{"compound": "Si₃N₄ with an overlayer of SiO₂", "system": "Si atom (bonded to 3 N at 1.82 to 1.93 Å; 5.5 Å from the defect's centre; 2.1 Å into the amorphous Si3N4 from the interface) at a Si dangling bond (backed by three N) with Al in place of the Si (charge -3; spin moment 1 μB; 2.1 Å into the amorphous Si3N4 from the interface) in a stack", "method": "HSE06", "remark": "one small model of the interface", "intrinsic-atomic-orbital (IAO) charge of Si (ground state) [e]": 0.65}
{"compound": "HfO₂/Si(001)", "system": "Si atom (bonded to 1 H at 1.51 Å, 1 O at 1.65 Å and 2 Si at 2.39 to 2.42 Å; bonded to the added H; 0.1 Å into the Si from the interface) at an O vacancy with added 2 H (charge 0; at the interface) in a stack", "method": "HSE06", "remark": "one small model of the interface", "intrinsic-atomic-orbital (IAO) charge of Si (ground state) [e]": 0.70}
{"compound": "SiO2 on Si0.75Ge0.25(001) strained to Si", "system": "Si atom (bonded to 3 Si at 2.33 to 2.35 Å; 2.4 Å from the defect's centre; 4.9 Å into the Si0.75Ge0.25 from the interface) at a Ge vacancy (charge -1; spin moment 1 μB; 6.3 Å into the Si0.75Ge0.25 from the interface) in a stack", "method": "HSE06", "remark": "one small model of the interface; the alloy is an ordered stand-in", "intrinsic-atomic-orbital (IAO) charge of Si (ground state) [e]": -0.04}
{"compound": "SiO2 on Si(110)", "system": "Si atom (bonded to 1 F at 1.59 Å, 2 O at 1.60 to 1.61 Å and 1 Si at 2.32 Å; bonded to the added F; 1.3 Å into the amorphous SiO2 from the interface) at a Si dangling bond (backed by two O and one Si) with added F (charge 0; 1.7 Å into the amorphous SiO2 from the interface) in a stack", "method": "HSE06", "remark": "one small model of the interface", "intrinsic-atomic-orbital (IAO) charge of Si (ground state) [e]": 1.56}
{"compound": "SiO₂ film on (1-100)-oriented 4H-SiC", "system": "Si atom (bonded to 3 O at 1.63 to 1.64 Å; 1.5 Å from the defect's centre; 4.1 Å into the amorphous SiO2 from the interface) at an O vacancy (charge 0; 4.6 Å into the amorphous SiO2 from the interface) in a stack", "method": "HSE06", "remark": "one small model of the interface", "intrinsic-atomic-orbital (IAO) charge of Si (ground state) [e]": 1.39}
{"compound": "amorphous HfO2 on amorphous SiO2", "system": "Si atom (bonded to 1 H at 1.49 Å and 3 O at 1.60 to 1.63 Å; bonded to the added H; 1.3 Å into the amorphous SiO2 from the interface) at an O vacancy with added H (charge +1; at the interface) in a stack", "method": "HSE06", "remark": "one small model of the interface", "intrinsic-atomic-orbital (IAO) charge of Si (ground state) [e]": 1.60}
{"compound": "HfO₂/SiO₂ gate stack on Si₀.₇₅Ge₀.₂₅(001) biaxially strained to Si", "system": "Si atom (bonded to 1 H at 1.48 Å, 2 Si at 2.35 Å and 1 Ge at 2.39 Å; bonded to the added H; 1.5 Å into the Si0.75Ge0.25 from the Si0.75Ge0.25/SiO2 interface at the channel's upper face) at a Si vacancy with added 2 H (charge 0; 2.5 Å into the Si0.75Ge0.25 from the Si0.75Ge0.25/SiO2 interface at the channel's upper face) in a stack", "method": "HSE06", "remark": "one small model of the interface; the alloy is an ordered stand-in", "intrinsic-atomic-orbital (IAO) charge of Si (ground state) [e]": -0.07}
{"compound": "La-doped HfO2/SiO2 on Si(001)", "system": "Si atom (bonded to 1 F at 1.60 Å, 1 O at 1.64 Å and 2 Si at 2.33 Å; bonded to the added F; 0.6 Å into the Si from the Si/SiO2 interface at the channel's upper face) at a Si dangling bond (backed by two Si and one O) with added F (charge 0; 0.1 Å into the amorphous SiO2 from the Si/SiO2 interface at the channel's upper face) in a stack", "method": "HSE06", "remark": "one small model of the interface", "intrinsic-atomic-orbital (IAO) charge of Si (ground state) [e]": 1.14}